First-principles data

Compound  Space group  System  Functional  Result
orthorhombic HfZrGe2  Pmc21  -  r²SCAN  volume 18.5 A^3/atom
hexagonal Y3PtAl3Si2  P-62m  neutral antisite yttrium on the aluminum sublattice, periodic cell with 27 atoms  HISS  D(E) averaged from about 0.4 eV below to about 0.4 eV above EF 0.304 states/eV per atom